Formula & Case & Method & Remark & Mean static electronic polarizability [Å³] \\
\hline
gaseous NiCpF & name: (cyclopentadienyl)fluoronickel & ωB97M-V without VV10//ωB97X-D3(BJ) & not checked against measurements & 10.9 \\
gaseous HfCl4(SMe2) & name: tetrachloro(dimethyl sulfide)hafnium & ωB97M-V without VV10//ωB97X-D3(BJ) & not checked against measurements & 21.1 \\